DFT results

DFT-r2SCAN predicts that a neutral carbon monovacancy (V_C) (site 3 of 4) in monoclinic Ta6WC7 [C2/m, #12] (calculated in a cell of 56 atoms) has a mean density of states in a window of roughly ±0.4 eV centred on EF of 0.331 states/eV per atom.
DFT (LDA) predicts that BaSrPd2Pb6 [Amm2] has a mean density of states in a window of roughly ±0.4 eV centred on EF of 0.396 states/eV per atom.
DFT-PBEsol predicts that a tungsten substitutional on molybdenum (W_Mo) (site 1 of 3) in monoclinic TiMo3Al12 [Cm, #8] (1 out of 6) (remark: doubtful: the average over energy may be far from the value at the Fermi level itself, and can even change the other way) has a mean density of states in a window of roughly ±0.4 eV centred on EF of 0.386 states/eV per atom.
TPSS gives cubic Sc2IrAl [Fm-3m, #225] a mean density of states in a window of roughly ±0.4 eV centred on EF of 0.424 states/eV per atom.